monoclinic scandium vanadium mercury germanide Sc4V23HgGe24 (11-1) (C2); DFT-r2SCAN; surface energy 1.64 J/m2